| formula | case | method | remark | width of a shear domain wall (Frenkel-Kontorova model) [nm] |
|---|---|---|---|---|
| a parallel bilayer of WSe2 sliding from AbA BcB to AbA CaC stacking | at -4% biaxial strain, sites lettered from the bottom, anions in capitals | rev-vdW-DF2 | the same calculation in r2SCAN+rVV10 missed its lab check; sensitive to the choice of valence shells | 4.87 |
| antiparallel PtS2 homobilayer switching from AbC AcB to AbC BaC stacking by interlayer sliding | under a vertical pressure of 8 GPa, sites lettered from the bottom, anions in capitals | r2SCAN+rVV10 | this method missed its lab check | 1.76 |
| R-stacked bilayer BN switching from Ab Bc to Ab Ca stacking by interlayer sliding | at -1% biaxial strain, sites lettered from the bottom, anions in capitals | DFT-LDA | the same calculation in r2SCAN+rVV10 missed its lab check | 6.64 |
| α-In2Se3 bilayer with inward-facing fourfold-coordinated sides along the AcBbA BcCaB → AcBbA CaAbC sliding path | under a vertical pressure of 1 GPa, sites lettered from the bottom, anions in capitals | r2SCAN+rVV10 | this method missed its lab check; a layer's own planes slip at some shifts, so it may keep its form only by symmetry | 2.92 |
| antiparallel HfSe2 homobilayer switching from AbC AcB to AbC BaC stacking by interlayer sliding | under a vertical pressure of 1 GPa, sites lettered from the bottom, anions in capitals | rev-vdW-DF2 | the same calculation in r2SCAN+rVV10 missed its lab check; sensitive to the choice of valence shells | 3.67 |
| antiparallel SnSe2 homobilayer switching from AbC AcB to AbC BaC stacking by interlayer sliding | at +2% biaxial strain, sites lettered from the bottom, anions in capitals | r2SCAN+rVV10 | this method missed its lab check | 3.22 |
| antiparallel PtSe2 homobilayer switching from AbC AcB to AbC BaC stacking by interlayer sliding | at +2% biaxial strain, sites lettered from the bottom, anions in capitals | r2SCAN+rVV10 | this method missed its lab check | 3.07 |
| 0°-aligned MoSe2 bilayer undergoing interlayer slip from AbA-BcB to AbA-CaC stacking | at -1% biaxial strain, sites lettered from the bottom, anions in capitals | optB86b-vdW | the same calculation in r2SCAN+rVV10 missed its lab check; sensitive to the choice of valence shells | 3.97 |
| a parallel bilayer of GaSe sliding from AbbA BccB to AbbA CaaC stacking | sites lettered from the bottom, anions in capitals | rev-vdW-DF2 | the same calculation in r2SCAN+rVV10 missed its lab check; sensitive to the choice of valence shells | 4.24 |
| a parallel bilayer of H-MoTe2 sliding from AbA BcB to AbA CaC stacking | at -2% biaxial strain, sites lettered from the bottom, anions in capitals | optB86b-vdW | the same calculation in r2SCAN+rVV10 missed its lab check; sensitive to the choice of valence shells | 3.66 |
| antiparallel ZrSe2 homobilayer switching from AbC AcB to AbC BaC stacking by interlayer sliding | at -4% biaxial strain, sites lettered from the bottom, anions in capitals | DFT-LDA | the same calculation in r2SCAN+rVV10 missed its lab check; rough, as the gap is nearly or fully closed | 3.68 |
| antiparallel HfS2 homobilayer switching from AbC AcB to AbC BaC stacking by interlayer sliding | sites lettered from the bottom, anions in capitals | rev-vdW-DF2 | the same calculation in r2SCAN+rVV10 missed its lab check; sensitive to the choice of valence shells | 4.78 |